DFT results

With r2SCAN meta-GGA, we obtain for the cesium chloride CsCl2 [I4/mmm, No. 139] (-1.5% axial strain along [100] at fixed cross-section) a mean nearest-neighbor separation of 2.788 Å, a minimum first-shell distance around Cl of 2.174 Å and a longest Cl–neighbour distance in the first coordination sphere of 2.753 Å. With r²SCAN+rVV10, we obtain for r-BN [R3m] (+2% biaxial strain in the (0001) plane, other dimensions held) a mean nearest-neighbor separation of 1.473 Å, a minimum first-shell distance around B of 1.473 Å and a longest B–neighbour distance in the first coordination sphere of 1.473 Å.